compound; space group; system; functional; remark; result
La2AsSe; P4/mmm; (110) face, t_film = 9.1 Å; HISS; doubtful; electronic DOS in a window of about ±0.2 eV centered on the Fermi energy 0.259 states/eV per atom
RaCoN3; C2/m; -; PBEsol; -; compression modulus 43 GPa
Mg3HfTi2N6; C2/m; (010) face, t_film = 4.6 Å; optB88-vdW; -; ionization energy 4.1 eV
V3RuTe6; R-3; -; HSE06; not the ground state; "electronic DOS in a window of about ±0.4 eV centered on the Fermi energy 0.369 states/eV per atom; spin polarization around the Fermi energy 19.81 %; largest local magnetic moment (spin contribution) 2.546 μB"
LaPtAs; I41md; (110) surface, 8.9 Å film; LDA; -; WF 3.9 eV
ZrSe2Br2; P-1; sheet, 1 layer; r2SCAN; -; ionization energy 6.1 eV
Ag2GaS3; Cc; Se substituting for S (site 3 of 3), 1 in 24; HSEsol; -; electronic DOS in a window of about ±0.4 eV centered on the Fermi energy 0.406 states/eV per atom
ordered In0.6Ga0.4N; Cm; neutral missing In atom (V_In) (site 3 of 3), periodic cell with 30 atoms; HSE06; -; "theoretical largest spacing between adjacent energy levels near the Fermi level 0.273 eV; theoretical gap between the highest occupied and lowest unoccupied levels 0.273 eV; total magnetic moment per cell 3 μB; largest local magnetic moment (spin contribution) 0.554 μB"
Hf2ZrTl6Ga3; Fmmm; -; PET-MAD-S 1.6 (machine-learned potential); -; mean atomic volume 22 A^3/atom
ordered CuGaSe0.5Te1.5; Cm; -; r2SCAN; -; ΔHf -0.4 eV atom⁻¹
Ru2CoAl3; P-3m1; Ni replacing Ru (Ni_Ru), 1/12 substitution; HSE06; -; substitutional energy -0.3 eV
HfTaAl4; F-43m; Zr replacing Hf (Zr_Hf), 1/4 substitution; MS0; -; electronic DOS in a window of about ±0.4 eV centered on the Fermi energy 0.446 states/eV per atom
BaAg2Zn2; I4/mmm; Ga replacing Zn (Ga_Zn), 1/10 substitution; PBEsol; -; substitutional energy -0.3 eV
Sc3AuIn2; P4/mmm; -; r2SCAN; -; "lattice constant a 3.377 Å; lattice constant c 11.30 Å; mass density 7.237 g/cm3; mean nearest-neighbour distance 3.008 Å; shortest interatomic distance 2.911 Å"
MnFe2Al; I4/mmm; W replacing Fe (W_Fe), 1/16 substitution; PBEsol; doubtful: the moment doesn't fit the electron count, so bands are partly filled on this k-mesh; theoretical gap between the highest occupied and lowest unoccupied levels 0.000 eV
V3Ru4Zn; R-3m; -; r2SCAN; -; ΔHf -0.4 eV atom⁻¹